DFT results

[r²SCAN on HSE06 geometries] wurtzite aluminium nitride, Zr_Al–V_N, charge 0, spin 1, about Cs symmetry, nucleus: N with 4 Al at 1.87 to 1.91 Å, 3.56 Å from the atom with the most spin, mean of 2 alike (remark: the sign means little, as η is near 1): ¹⁴N NQCC = -0.14 MHz